When HNMe2 adsorbed on α-cristobalite SiO2(101) with 4.9 single silanols per nm² (coverage 0.61 × 10¹⁴ cm⁻², molecular state) is calculated with r2SCAN+rVV10, the Q_Bader(adsorbate), net is 0.12 e and the adsorption-induced change in vacuum level, ΔE_vac is -0.48 eV.
We ran rev-vdW-DF2 on CCHC adsorbed on Ru(10-11) and found that its adsorbate net charge from Bader charge analysis is -1.17 e, its Δφ on adsorption at 0.93 nm² per adsorbate is -0.28 eV and its highest harmonic wavenumber of the adsorbate is 3012 cm-1.
We ran r2SCAN+rVV10 on HCHO adsorbed on bare Ir(111) (coverage 0.98 per nm², intact) (remark: at best metastable, as a reacted form is lower in r2SCAN+rVV10) and found that its Q_Bader(adsorbate), net is -0.48 e and its ΔΦ_ads is -0.28 eV.
We ran rev-vdW-DF2 on AlO* on Mo(110) and found that its adsorbate net charge from Bader charge analysis is -0.52 e, its Δφ on adsorption at 1.12 nm² per adsorbate is -0.20 eV and its highest harmonic wavenumber of the adsorbate is 458 cm-1.
We ran r2SCAN+rVV10 on dicobalt hexacarbonyl tert-butylacetylene adsorbed on Si(111), with one H on each top Si atom (coverage 0.87 × 10¹⁴ cm⁻², molecular state) and found that its Q_Bader(adsorbate), net is -0.05 e and its adsorption-induced change in vacuum level, ΔE_vac is 0.22 eV.
We ran rev-vdW-DF2 on Mo(NH3)F adsorbed on Mo/N-terminated β-Mo2N(001) and found that its adsorbate net charge from Bader charge analysis is -0.14 e, its Δφ on adsorption at 1.08 nm² per adsorbate is -1.05 eV and its highest harmonic wavenumber of the adsorbate is 3452 cm-1.
When RhCp(CO) adsorbed on Rh(211) is calculated with rev-vdW-DF2 (remark: some starts fell apart, so it may be short-lived), the adsorbate net charge from Bader charge analysis is -0.21 e, the Δφ on adsorption at 1.07 nm² per adsorbate is -0.52 eV and the highest harmonic wavenumber of the adsorbate is 3115 cm-1.
We ran r2SCAN+rVV10 on SiMeCl3 adsorbed on hydroxylated α-Al2O3(0001), with 15.3 bridging OH per nm² (coverage 0.73 per nm², intact) and found that its Q_Bader(adsorbate), net is 0.01 e and its adsorption-induced change in vacuum level, ΔE_vac is 0.21 eV.
When ZnEt2 adsorbed on chlorinated monoclinic HfO2(-111), with 2.3 terminal Cl and 6.9 bridging Cl per nm² (coverage 0.76 × 10¹⁴ cm⁻², molecular state) is calculated with r2SCAN+rVV10, the Q_Bader(adsorbate), net is 0.01 e and the adsorption-induced change in vacuum level, ΔE_vac is 0.02 eV.
We ran rev-vdW-DF2 on NH2 adsorbed on the NiSi (010) facet terminated by nickel and silicon (b axis shortest, c axis longest) and found that its adsorbate net charge from Bader charge analysis is -0.75 e, its Δφ on adsorption at 1.16 nm² per adsorbate is -0.52 eV and its highest harmonic wavenumber of the adsorbate is 3357 cm-1.